According to rVV10, P2Te3 (C2/m) has an a of 6.955 Å, a unit-cell edge length b of 4.017 Å, a unit-cell edge length c of 9.993 Å, a crystal density of 5.437 g cm⁻³, a mean nearest-neighbour (NN) spacing of 2.823 Å and an average distance between P and its 6 nearest neighbours of 2.867 Å. At the hybrid DFT (HSE06) level, a neutral Ta-on-Mo antisite (next to 8 Mo) in Ta3Mo5 (Im-3m) (32-atom cell, Mo-rich) (remark: doubtful: it includes the strain energy of another functional's geometry) shows an E<sub>form</sub> of 0.1 eV. At the hybrid DFT (HSE06) level, a substitutional Bi impurity at the Hg site (Bi<sub>Hg</sub>) (next to 4 Te) in Hg<sub>2</sub>Zn<sub>5</sub>Se<sub>2</sub>Te<sub>5</sub> (P1, triclinic) (on 1 of 4 sublattice sites) (remark: doubtful: it includes the strain energy of another functional's geometry) shows a substitution energy E<sub>sub</sub> of 1.7 eV. At the DFT (r2SCAN) level, the (100) surface plane of ScAlO<sub>3</sub> perovskite (Pnma, orthorhombic) (film 7.8 angstroms in thickness) shows a computed band gap E<sub>g</sub> of 3.8 eV. At the DFT (r2SCAN) level, a slab cut parallel to the (100) plane of Ag-Cu compound Ag<sub>8</sub>Cu (t<sub>film</sub> ≈ 9 Å, surface ∥ parent {731}_cubic, outermost Ag → Au) (remark: doubtful) shows a DOS within ~0.2 eV of E<sub>F</sub> of 0.254 states/eV per atom. According to DFT (PBEsol), the (010) surface plane of Ga<sub>2</sub>Al<sub>2</sub>AsSb<sub>3</sub> (Cm, monoclinic) (film 6.4 angstroms in thickness) (remark: doubtful: the gap is so narrow that the bands may be crossed or inverted) has a computed minimum direct energy gap of 0.295 eV. At the hybrid DFT (HSE06) level, a substitutional S impurity at the I site (S<sub>I</sub>) (next to 3 Cs, 1 In and 2 Rb) in cesium rubidium indium iodide Cs<sub>2</sub>RbInI<sub>4</sub> (P2/m, monoclinic) (on 1 of 16 sublattice sites) shows a computed largest gap near E<sub>F</sub> of 1.716 eV, a computed HOMO-LUMO gap of 1.364 eV, a M<sub>tot</sub> per cell of 1 Bohr magnetons and a largest single-site spin moment (m<sub>max</sub>) of 0.203 Bohr magnetons. According to DFT (r2SCAN), IrNiGe<sub>2</sub>Si<sub>2</sub> (R-3m, rhombohedral) has a DOS within ~0.4 eV of E<sub>F</sub> of 0.281 states/eV per atom. At the DFT (r2SCAN) level, the V-Zn-Ga compound VZn<sub>2</sub>Ga (P4/mmm, tetragonal) shows a DOS within ~0.4 eV of E<sub>F</sub> of 0.321 states/eV per atom, a Hill-averaged shear modulus G<sub>H</sub> of 85.37 GPa, a polycrystalline Young's modulus (Hill) of 211.5 GPa, a C<sub>11</sub> of 238.7 GPa, a C<sub>12</sub> of 89.56 GPa and a C<sub>13</sub> of 80.60 GPa. At the DFT (PBEsol) level, the (110) surface plane of Fe-Pt-Pd compound Fe<sub>5</sub>Pt<sub>4</sub>Pd (P2/m, monoclinic) (film 9.2 angstroms in thickness) shows a net magnetic moment μ of 1.7 μ_B/atom. According to DFT (r2SCAN), a substitutional P impurity at the As site (P<sub>As</sub>) (site 1 of 3) in CuGe<sub>3</sub>As<sub>4</sub> (Pmn2<sub>1</sub>, orthorhombic) (on 1 of 16 sublattice sites) has a DOS within ~0.4 eV of E<sub>F</sub> of 0.227 states/eV per atom. According to hybrid DFT (HSE06), the (10-10) surface plane of Y-Ni-Zn-Al compound Y<sub>3</sub>NiZn<sub>2</sub>Al<sub>3</sub> (P-62m, hexagonal) (film 18.0 angstroms in thickness) has a DOS within ~0.2 eV of E<sub>F</sub> of 0.487 states/eV per atom. At the MACE-MPA-0 (machine-learned potential) level, the (110) surface of Y8FeGa2 (C2/m) (14.3 Å film) shows a surface energy σ of 0.9 J m-2. According to DFT (PBEsol), the (100) surface plane of SrAg<sub>2</sub>GeSi (I4mm, tetragonal) (film 8.7 angstroms in thickness) has a work function Φ of 3.9 eV. At the DFT (PBEsol) level, the (110) surface plane of Co-Pt compound CoPt<sub>3</sub> (Pmmm, orthorhombic) (film 6.6 angstroms in thickness) shows a work function Φ of 5.6 eV. According to hybrid DFT (HSE06), the titanium zinc antimonide Ti<sub>8</sub>ZnSb<sub>2</sub> (C2/m, monoclinic) (remark: doubtful: it includes the strain energy of another functional's geometry) has a heat of formation of -0.3 eV per atom. According to DFT (r2SCAN), a (0001) film of Ag3Cu (about 9 Å thick, with Zn for the outermost Ag) (remark: doubtful) has a work function Φ of 4.5 eV. According to hybrid DFT (HSE06), a neutral vacant In site (Va<sub>In</sub>) (site 2 of 2) in In<sub>2</sub>GaBP<sub>4</sub> (Pm, monoclinic) (supercell of 32 atoms) has a computed largest gap near E<sub>F</sub> of 0.599 eV and a computed HOMO-LUMO gap of 0.000 eV. According to r2SCAN-L, the (100) surface plane of magnesium nickel oxide MgNiO<sub>3</sub> (Pnma, orthorhombic) (film 10.2 angstroms in thickness) has a VBM depth below vacuum of 6.3 eV. At the optB88-vdW level, neutral interstitial Sr (Sr<sub>i</sub>) in strontium platinum palladium phosphide Sr<sub>4</sub>PtPd<sub>5</sub>P<sub>6</sub> (Immm, orthorhombic) (supercell of 32 atoms) shows a DOS within ~0.4 eV of E<sub>F</sub> of 0.337 states/eV per atom. At the DFT (r2SCAN) level, a substitutional Pt impurity at the Ni site (Pt<sub>Ni</sub>) in Fe-Ni-Ga compound Fe<sub>2</sub>NiGa (P4/mmm, tetragonal) (with 12.5% platinum) shows a DOS within ~0.4 eV of E<sub>F</sub> of 0.607 states/eV per atom, a spin polarization near the Fermi level of -45.12 %, a M<sub>tot</sub> per cell of 44 Bohr magnetons and a largest single-site spin moment (m<sub>max</sub>) of 2.820 Bohr magnetons. According to optB86b-vdW, the (110) surface plane of barium gold phosphide Ba<sub>2</sub>AuP (Fm-3m, cubic) (film 16.5 angstroms in thickness) has a computed minimum direct energy gap of 0.694 eV. At the LDA+U level, a slab cut parallel to the (10-10) plane of tungsten titanium oxide WTi<sub>2</sub>O<sub>6</sub> (about 13 Å thick, orientation given in the ordered crystal's axes, with vanadium in place of the outermost titanium) (remark: doubtful) shows a work function Φ of 3.5 eV. According to DFT (PBEsol), Co3Ni5 (P2/m) has an a of 4.894 Å, a unit-cell edge length b of 3.464 Å, a unit-cell edge length c of 5.453 Å, a crystal density of 9.395 g cm⁻³, a mean nearest-neighbour (NN) spacing of 2.430 Å and a conventional unit-cell parameter β of 116.0 degrees.